Br₃ClCu₄ in P4̄3m, #215, ion: Cu, by: vacancy by the learned potential PET-MAD (on structures that it relaxed and DFT didn't) → vacancy-mediated Cu migration barrier (MLIP) 0.07 eV, Em(V_Cu) for 3D percolation (MLIP) 0.07 eV
CsCu₅Se₃ in Pmma, #51, ion: Cu, by: vacancy by the learned potential PET-MAD (on structures that it relaxed and DFT didn't) → vacancy-mediated Cu migration barrier (MLIP) 0.40 eV